Calculated properties

Within r2SCAN+rVV10 with HSE06 band edges, a cubic ScSe(100) contact to tetragonal Na$_2$HgO$_2$(001) (remark: this method failed a lab check: a barrier's change between two metals on one substrate) is found to have an E$_c$ − E$_F$ at the interface of 1.65 eV and an E$_F$ − E$_v$ at the interface of 1.14 eV.